Calculated properties

monoclinic Zr2PtNi [P21/m, #11], (0 1 0)-oriented surface, 8.4 Å film; DFT-PBE; surface energy: 1.8 J/m2